GGA-PBEsol run on AcGeMoO6 (space group P312, no. 149), neutral native Mo interstitial, 27-atom cell finished: DOS within ~0.4 eV of EF = 0.465 states/eV per atom, spin polarization ratio near the Fermi energy = 22.72 %, net spin magnetization integrated over the cell = 4.755 μ_B, largest local magnetic moment (spin contribution) = 1.094 μ_B
HISS run on Rh3Sn4, film with its surfaces parallel to the (100) planes, about 12 Å thick, with Ni for the outermost Rh finished: DOS within ~0.2 eV of EF = 0.384 states/eV per atom
r2SCAN+SOC run on BaGa3Si (space group I4mm, no. 107), neutral vacancy on the Ga sublattice (5-fold site), 45-atom cell, from the pure elements (remark: doubtful: it includes the strain energy of another functional's geometry) finished: energy of formation = 1.38 eV
HISS run on Ga2In2PSb3 (space group Cm, no. 8), neutral antisite P on the Sb sublattice (site 6 of 6), 48-atom cell finished: computed ε(lowest unoccupied) − ε(highest occupied) = 0.000 eV
MACE-MPA-0 (machine-learned potential) run on Ag2AsEu2P (space group P-6m2, no. 187), neutral antisite P on the As sublattice, 24-atom cell, from the pure elements finished: energy of formation = 0.02 eV
r2SCAN+D3(BJ) run on Pt2S3Se (space group Cm, no. 8), two-dimensional structure, 2 layers (remark: doubtful) finished: IP = 6.14 eV
WC run on AuCoS2 (space group P63/mmc, no. 194), (11-20) slab, 8.3 Å film (remark: doubtful: it includes the strain energy of another functional's geometry) finished: surface energy σ = 0.84 J m⁻²
HSE06 run on CoCu3Ni (space group Imm2, no. 44) finished: computed energy gap = 0.00 eV
r2SCAN+D3(BJ) run on Mo2S2SeTe (space group P3m1, no. 156), neutral vacancy on the S sublattice (site 2 of 2), 24-atom cell, from the pure elements finished: energy of formation = 3.74 eV
r²SCAN run on A15 V3Ir (space group Pm-3n), Ge substituting for Ir, 1 in 8 finished: length of lattice vector a = 4.753 Å, average nearest-neighbor distance at the 12-coordinate dopant site = 2.651 Å, ΔV/V (per-atom volumes) = -0.211 %
MACE-MPA-0 (machine-learned potential) run on NiPd2Te4 (space group C2/m, no. 12), Fe on the Pd site, 1 in 8 finished: substitutional energy = 0.87 eV
HSE06 run on VMo2 (space group Cmcm) (remark: doubtful: it includes the strain energy of another functional's geometry) finished: formation energy from the elements = -0.14 eV atom⁻¹
PET-OMat-S (machine-learned potential) run on OsP4Ru (space group P2/m, no. 10), Co on the Ru site, 1 in 8 finished: substitutional energy = 0.48 eV
SevenNet-0 (machine-learned potential) run on Au3MnPd12 (space group P4/mmm, no. 123), neutral vacancy on the Au sublattice (site 2 of 2), 32-atom cell, from the pure elements finished: energy of formation = 1.20 eV
MS0 run on MgAu2Bi (space group P4/mmm), neutral Mg-on-Au antisite, 32-atom cell, from the pure elements (remark: doubtful: it includes the strain energy of another functional's geometry) finished: energy of formation = -0.12 eV
MACE-MPA-0 (machine-learned potential) run on PbS2Sn (space group C2/m, no. 12), (010) slab, 4.1 Å film finished: surface energy σ = 0.10 J m⁻²
r2SCAN+rVV10 run on Co3FeSc4 (space group I4/mmm, no. 139), (100) slab, 8.7 Å film (remark: doubtful) finished: spin polarization ratio near the Fermi energy = -28.87 %
MACE-MPA-0 (machine-learned potential) run on Mo7Nb9 (space group Pm-3m, no. 221), Hf on the Nb site (next to 7 Mo and 1 Nb), 1 in 18 finished: substitutional energy = 0.30 eV
r2SCAN+rVV10 run on Ge2Te3 (space group R-3m), sheet, 1 layer finished: workfunction = 4.99 eV
SevenNet-0 (machine-learned potential) run on Al4Ca2LaSi4Y (space group C2/m, no. 12) finished: formation energy from the elements = -0.53 eV atom⁻¹
r²SCAN run on Ni3PdPt (space group C2/m, no. 12), Au on the Pd site, 1 in 6 finished: DOS within ~0.4 eV of EF = 0.979 states/eV per atom, spin polarization ratio near the Fermi energy = -65.16 %, net spin magnetization integrated over the cell = 18.04 μ_B, largest local magnetic moment (spin contribution) = 0.948 μ_B
GGA-PBEsol run on Ag2Co5Ni (space group Cm, no. 8), neutral vacancy on the Co sublattice (site 2 of 5), 24-atom cell, from the pure elements finished: energy of formation = 1.44 eV
PET-MAD-S 1.6 (machine-learned potential) run on AgBa4Zn (space group P4/mmm, no. 123) finished: bulk modulus = 16 GPa
PET-OMat-S (machine-learned potential) run on CdHgTe4Zn2 (space group I-4, no. 82) finished: Voigt–Reuss–Hill shear modulus = 17.44 GPa, Young's modulus (Voigt–Reuss–Hill average) = 45.34 GPa, Γ-point frequency of the computational cell's topmost phonon branch = 166.9 cm^-1, mixing enthalpy with respect to I-42d HgZnTe2 and I-42d CdZnTe2 = 0.615 meV per atom, VRH Poisson's ratio = 0.300, aggregate compressional wave velocity VP = 3.182 km/s
r2SCAN+rVV10 run on Pd2Ni12Ge7 (space group P-6) finished: DOS within ~0.4 eV of EF = 0.411 states/eV per atom
r²SCAN run on Y2PtAs2, (11-20) film, about 8 Å thick (on the ordered crystal's own axes), with Pd for the outermost Pt finished: IP = 3.83 eV
r²SCAN run on AsIn6P5 (space group P31m, no. 157) finished: bulk modulus = 66 GPa
r2SCAN+SOC run on chalcopyrite CuInTe2, Sr on the In site, 1 in 8 (remark: doubtful) finished: substitutional energy = -1.41 eV
HSE06 run on LiFeSn2O6 (space group C2/c) (remark: not the ground state) finished: largest local magnetic moment (spin contribution) = 4.152 μ_B
BEEF-vdW run on Ag3Ba2S2Se2 (space group I4/mmm, no. 139), (100) slab, 7.1 Å film finished: computed energy gap = 0.00 eV
GGA-PBEsol run on Cd2OS (space group P3m1, no. 156), neutral vacancy on the O sublattice, 36-atom cell, from the pure elements finished: energy of formation = 2.55 eV
HSE06 run on Ag2GeMgS4 (space group Pmn21, no. 31) finished: computed largest gap near EF = 2.220 eV, computed ε(lowest unoccupied) − ε(highest occupied) = 2.220 eV